[hybrid DFT (HSE06)] InGaZnO4 (indium gallium zinc oxide) (space group P2/m, #10), interstitial nitrogen atom (N(i)), cation-ordered cell, M = 2 μB at charge +1, M = 1 μB at charge 0, metastable structure in charge state +1 (remark: one charge is never the lowest (negative U); such energies were too low in their lab check): vertical photoionization energy (electron release from charge 0) = 2.44 eV, vertical emission energy if radiative (hole capture at charge 0) = 0.58 eV